Compound; Symmetry; Case; Theory; Remark; Result
4H-SiC; -; (Mg_Si–Cl_C) defect complex; hybrid DFT (HSE06); shallow levels aren't counted; "highest stable charge 1 e; lowest stable charge -1 e"
c-BAs; -; (V_As–Be_B) defect complex; hybrid DFT (HSE06); "Be_B–v_As can rearrange into a lower defect; shallow levels aren't counted"; highest stable charge 0 e
C; Fd-3m; (V_C–V_C) defect complex; hybrid DFT (HSE06); shallow levels aren't counted; "highest stable charge 2 e; lowest stable charge -2 e"
beta-Ga2O3; C2/m; (Ti_Ga–Li_Ga) defect complex; hybrid DFT (HSE06); shallow levels aren't counted; "highest stable charge 2 e; lowest stable charge -1 e"